First-principles data

At the HISS level, the Ga_Al defect in AgAlSSe (I2_12_12_1) (1 in 8) shows a theoretical widest gap near the Fermi level of 3.158 eV and a theoretical gap between filled and empty levels of 3.158 eV.
At the HLE16 level, a (001) slab of ZnO (Pnma) (13.0 Å film) shows an ionization potential of 6.59 eV. Experiment gives ZnO (P63mc) an ionisation energy of 8 eV (approximate).
According to r²SCAN, PbSnSeTe (P2/m) has a theoretical gap between filled and empty levels of 0.000 eV.
At the r²SCAN level, a (100) slab of Ni3Sb (I4/mmm) (7.3 Å film) shows a surface energy of 1.86 J/m².
At the SOGGA level, UAu2Sn (R-3m) shows a density of states within about 0.4 eV of the Fermi level of 1.696 states/eV per atom and a largest spin moment on one atom of 2.090 μB.
According to DFT-LDA, vanadium on the Ti site in Ti2C (I4_1/amd) (1 in 16) has a density of states within about 0.4 eV of the Fermi level of 0.571 states/eV per atom.
At the r2SCAN+SOC level, a (110) slab of PdAu2Sn2Sb2 (C2/m) (11.8 Å film) shows a work function of 4.52 eV.
At the HISS level, a (110) slab of LaAgZn2 (Fm-3m) (9.7 Å film) shows a density of states within about 0.2 eV of the Fermi level of 0.634 states/eV per atom.